the reaction cyclo[CH2CH2CH2CHCHCH]* → chd* + H* on Mo(110), chd: 1,3-cyclohexadiene by rev-vdW-DF2 (remark: this method missed its lab check) -> intrinsic activation energy of the surface step, from the adsorbed reactant 0.31 eV